compound	case	method	remark	mean bond distance around Sr [Å]	smallest nearest-neighbor distance around Sr [Å]	CN_eff(Sr)	maximum displacement d_max of Sr from its ideal site [Å]	mean bond distance around Nd [Å]	smallest nearest-neighbor distance around Nd [Å]
perovskite SrTiO3:Nd,Al (4 Nd_Sr + 4 Al_Ti per 8 f.u.)	one quasi-random cell, stress-free, space group Cc	r2SCAN+rVV10	not checked against measurements	2.680	2.512	10.7	0.10	2.587	2.435